Simulation summary

At the r²SCAN with independent particles and HSE06's gap level, W2Hg2O7 [P-1, No. 2] shows an IPA optical dielectric constant of 4.82, a constringence of 15.5, a polarization anisotropy of the absorption onset of 0.32 eV and an α(589 nm) of 0.00 per μm. According to DFT (r2SCAN), CsGeH3 [R3m] has a magnetization M of 0.0 Bohr magnetons per atom. At the r²SCAN+rVV10 level, RhSeCl [C2/m] shows a ΔEf of -0.7 eV per atom. According to r²SCAN+rVV10, cesium bromodiiodide (CsI2Br) [R3m, No. 160] has a crystallographic density Dx of 4.59 g/cm3, an energy relative to competing phases of 36 meV/atom and a crystal binding energy relative to isolated atoms of 2.32 eV per atom. At the DFT (r2SCAN) level, LuScAl2O6 [Pmc21] shows an electronic contribution to the dielectric constant from r2SCAN of 3.98. At the DFT (r2SCAN) level, TaRaO3 [Pm-3m, No. 221] shows an energy width ΔE of the transparent range above the lowest plasmon resonance of 3.05 eV, a photon-energy span of the hyperbolic band of 0.00 eV, a chroma of 85, a CIELAB L* of 63, a color coordinate a* of 54 and a CIE b* of 66. According to Boltzmann equation in PET-MAD, on a structure that the potential relaxed and DFT didn't, NaLaS2 [R-3m] (temperature: 300) has a fractional contribution of the wave-like channel to κph at room temperature from the BTE using a machine-learning potential (MLP) of 3 %, a relative contribution of four-phonon processes to the scattering of heat-carrying modes at room temperature, from the Boltzmann transport equation with a machine-learned potential of 11 % and a Λ at κ_cum/κL = 0.5 (MLP-based phonon BTE, 300 K) of 14.9 nm. At the r²SCAN+rVV10 level, RbInAl2Te5 [Cm] shows a ΔEf of -0.7 eV per atom.